Computed values

[r2SCAN+rVV10] Li4Dy3TmTe8 (R-3m) (remark: 4f levels left out): energy above the ground-state hull = 1 meV per atom, density = 6.30 g/cm³, formation energy E_f calculated with spin–orbit coupling (SOC) = -1.505 eV per atom